Computed values

We ran DFT-r2SCAN on B19 MoIr (-2% [001] uniaxial strain) and found that its N(E) within ~0.2 eV of E<sub>F</sub> is 0.633 states/eV per atom, its mean carrier speed at the Fermi energy is 6.103 10⁵ m/s and its uniaxial tensile stress (negative in compression) is -10.57 GPa.
When ordered MgSe<sub>0.5</sub>Te<sub>0.5</sub> (space group R3m, No. 160) is calculated with DFT-r2SCAN, the unit-cell edge length a is 4.379 Å, the lattice parameter c is 21.52 Å, the D<sub>calc</sub> is 3.556 g/cm³, the average nearest-neighbour interatomic distance is 2.631 Å and the shortest Mg–X distance (X any atom) is 2.572 Å.
When LuNiGa (space group P-6m2) is calculated with AM05, the N(E) within ~0.2 eV of E<sub>F</sub> is 0.727 states/eV per atom and the mean carrier speed at the Fermi energy is 4.294 10⁵ m/s.
When Heusler TiRu<sub>2</sub>Al (space group Fm-3m, No. 225) is calculated with RPA@r2SCAN (remark: doubtful: it includes the strain energy of another functional's geometry), the formation energy from the elements is -0.75 eV/atom.
When KAg<sub>2</sub>SbSe<sub>4</sub> (space group I-42m, No. 121) ((100) biaxial strain, ε = +0.5%) is calculated with DFT-r2SCAN, the lattice parameter c is 9.058 Å, the D<sub>calc</sub> is 4.954 g/cm³, the average nearest-neighbour interatomic distance is 2.651 Å, the shortest K nearest-neighbour distance is 3.336 Å, the maximum distance from K to its first-shell neighbors is 3.336 Å and the ε<sub>⊥</sub> (normal to the (100) plane) is -0.584 %.
When PbCdSn<sub>2</sub>Sb<sub>4</sub> (space group I-4, No. 82) ((001) biaxial strain, ε = +1.6%) is calculated with DFT-PBEsol, the volume per atom is 37.3 Å3/atom.
We ran DFT (LDA) on Ag2CuRu (space group P4mm) and found that its volume per atom is 14.1 Å3/atom.
We ran PET-OMat-S (machine-learned potential) on TiCuSi<sub>2</sub> (space group P4/nmm, No. 129) and found that its volume per atom is 13.8 Å3/atom.
We ran DFT-HSE06 on ordered BaCaSi<sub>0.5</sub>Ge<sub>0.5</sub>Se<sub>4</sub> (space group Pm, No. 6) (remark: without LO-TO splitting) and found that its ω<sub>max</sub>(Γ) is 455 cm^-1.
We ran PET-OMat-S (machine-learned potential) on GaAlPBi (space group P3m1, No. 156) and found that its formation energy from the elements is -0.13 eV/atom.
When VHfCN (space group P4/nmm, No. 129) is calculated with MACE-MPA-0 (machine-learned potential), the volume per atom is 10.7 Å3/atom.
We ran TM on TiRuSi (space group I4mm, No. 107) and found that its formation energy from the elements is -0.71 eV/atom.
When MgZn2S3 (space group P3m1) (at 2 GPa) is calculated with DFT-HSE06, the theoretical E<sub>g</sub> (direct) is 3.684 eV.
When InAl<sub>2</sub>P<sub>2</sub>Sb (space group I-4m2, No. 119) is calculated with SCAN, the formation energy from the elements is -0.38 eV/atom.
We ran DFT-HSE06 on Cs<sub>2</sub>AgYCl<sub>6</sub> (space group Fm-3m, No. 225) and found that its theoretical band gap E<sub>g</sub> is 5.38 eV.
When Rb<sub>4</sub>AuBr<sub>3</sub> (space group Cmmm, No. 65) is calculated with BEEF-vdW, the electron effective mass is 0.63 m0.